[r2SCAN+D3(BJ)] V2W3N5 [P-6m2], Ti substituting for vanadium (Ti_V), substituted fraction x = 1/8 (remark: doubtful: the cells may differ in a second way, such as a distortion that only some of them made, so their differences needn't come from the stated change): substitution energy = -1.27 eV
[PET-OMat-S (machine-learned potential)] Ag2ZnCl4 [I-4], Au substituting for Zn, 1 in 5: substitution energy = 2.90 eV
[r2SCAN meta-GGA] TiRh3 [Pm-3m], Fe substituting for Ti (FeTi), substituted fraction x = 1/8: substitution energy = 2.38 eV
[GGA-PBEsol] IrPtCuAl [F-43m], Pd substituting for Pt (PdPt), substituted fraction x = 1/8: substitution energy = 0.10 eV